According to HISS, an interfacial In dangling bond backed by two P and one O, with Cl added, in HfO2 on In-terminated InP(001) (in the InP layer, 1.0 Å from its lower cation-terminated (001) boundary with HfO2 (interface 2)) (remark: one site in one model; the carrier is trapped on other atoms nearby; the site was built around H, so may be tight; a lower structure may be missing; the passivant also bonds to other atoms; not checked against measurements) has a binding energy (positive if bound) relative to a free Cl atom (charge 0 before and after) of 3.65 eV.

According to r2SCAN meta-GGA, a V_As–Cl pair near the Al2O3/In0.5Ga0.5As(001) heterointerface, cation-terminated substrate (2.0 Å below interface 1 on the In0.5Ga0.5As side, top Al2O3/cation-terminated In0.5Ga0.5As(001) interface) (remark: one site in one model; includes a wider rearrangement of the stack; not checked against measurements) has a binding energy (positive if bound) relative to a free Cl atom (charge +1 before and after) of 2.95 eV, a binding energy (positive if bound) relative to a free Cl atom (charge 0 before and after) of 3.29 eV, a binding energy (positive if bound) relative to a free Cl atom (Fermi level at the VBM of In0.5Ga0.5As) of 3.62 eV, a binding energy (positive if bound) relative to a free Cl atom (Fermi level at mid-gap of In0.5Ga0.5As) of 3.52 eV and a binding energy (positive if bound) relative to a free Cl atom (Fermi level at the CBM of In0.5Ga0.5As) of 3.43 eV.

At the HSE06 hybrid DFT level, a Si DB (back bonds: 2 Si, 1 O) + Cl near the SiO2/Si(001) interface (depth in Si = 1.3 Å, relative to interface 1) (remark: one site in one model; the site was built around H, so may be tight; a lower structure may be missing; not checked against measurements) shows a binding energy (positive if bound) relative to a free Cl atom (charge 0 before and after) of 4.27 eV, a binding energy (positive if bound) relative to a free Cl atom (Fermi level at the VBM of Si) of 3.99 eV, a binding energy (positive if bound) relative to a free Cl atom (Fermi level at mid-gap of Si) of 4.27 eV and a binding energy (positive if bound) relative to a free Cl atom (Fermi level at the CBM of Si) of 4.27 eV.